DFT results

- tetragonal Zr3Te(110) grown on cubic Rb2O(110): r²SCAN+rVV10 minimum interfacial distance 1.93 Å, dipole-induced potential shift at the interface 2.61 eV
- Cmcm BaPd(010) on Fm-3m KCl(100): r²SCAN+rVV10 minimum interfacial distance 3.18 Å, dipole-induced potential shift at the interface 0.827 eV
- P42/mnm MoO2(100) on P3221 SiO2(10-10): r²SCAN+rVV10 minimum interfacial distance 1.65 Å
- rock-salt NaI(100) grown on orthorhombic BaAu2P4(001), fit 2: r²SCAN+rVV10 minimum interfacial distance 3.01 Å
- Pnma Ru4Si3(001) on P-3m1 MgI2(0001): r²SCAN+rVV10 minimum interfacial distance 2.87 Å, dipole-induced potential shift at the interface 0.948 eV
- cubic BaNbO3(100) grown on rock-salt MgO(100): r²SCAN+rVV10 minimum interfacial distance 2.15 Å, dipole-induced potential shift at the interface 0.346 eV
- L12 NbRh3(110) grown on cubic PbTe(110): r²SCAN+rVV10 minimum interfacial distance 2.62 Å, dipole-induced potential shift at the interface 0.0818 eV
- Fm-3m Ir(100) on Fm-3m CaS(100): r²SCAN+rVV10 minimum interfacial distance 2.46 Å, dipole-induced potential shift at the interface 2.73 eV
- cubic HoTl(111) grown on orthorhombic AlGaN2(010) [wurtzite (10-10)]: r²SCAN+rVV10 minimum interfacial distance 2.24 Å, dipole-induced potential shift at the interface -1.24 eV
- trigonal SiTe2(0001) grown on cubic ZnS(111)B, fit 3: r²SCAN+rVV10 minimum interfacial distance 2.61 Å, dipole-induced potential shift at the interface -0.620 eV
- Fm-3m KF(100) on Pnma Sr3GeO(010): r²SCAN+rVV10 minimum interfacial distance 2.41 Å, dipole-induced potential shift at the interface -1.55 eV
- hexagonal Ti(10-11) grown on cubic BaSnO3(110), fit 3: r²SCAN+rVV10 minimum interfacial distance 1.94 Å, dipole-induced potential shift at the interface -0.167 eV
- P63/mmc Cr2AlC(0001) on P2/c Lu2WO6(001): r²SCAN+rVV10 minimum interfacial distance 1.83 Å, dipole-induced potential shift at the interface 0.866 eV
- body-centered tetragonal In(101) grown on cubic BAs(110), fit 3: r²SCAN+rVV10 minimum interfacial distance 2.33 Å, dipole-induced potential shift at the interface -1.27 eV
- Pm-3m NiAl(110) on Cmcm Sr3Sn2O7(100): r²SCAN+rVV10 minimum interfacial distance 1.86 Å, dipole-induced potential shift at the interface 3.46 eV
- TaN(10-10) [P-62m] grown on cubic ZnGa2O4(111): r²SCAN+rVV10 minimum interfacial distance 2.00 Å, dipole-induced potential shift at the interface 1.38 eV